| formula | space group | theory | remark | hole mass (harmonic mean over directions) [m_e] |
|---|---|---|---|---|
| Li₂TaNbO₆ | No. 44 | MS0 | - | 1.652 |
| Hf₃Si₄C₇ | No. 160 | r²SCAN | doubtful | 2.426 |
| YSc2AlN4 | R3m | r²SCAN | - | 0.422 |
| CaInO₂Br | No. 12 | GGA-PBEsol | doubtful | 2.043 |